Simulation summary

Calculations on the reaction HfCp(NMe2)3 → C11H22HfN3* + H* (by C-H scission; HfCp(NMe2)3 = (cyclopentadienyl)tris(dimethylamido)hafnium) at a full inhibitor layer of trimethoxy(propyl)silane (bound by Si(nPr)(OMe)3 → SiC6H15O3* + ½ H2; 1.9 per nm²), less one molecule per cell, on clean Ru(0001) (1.57 nm² cell) with r2SCAN+rVV10 yield a Bader charge of the reacting Ru atom at the transition state of 0.05 e, a Bader charge of the reacting C atom at the transition state of -0.31 e and a Bader charge of the reacting H atom at the transition state of -0.04 e.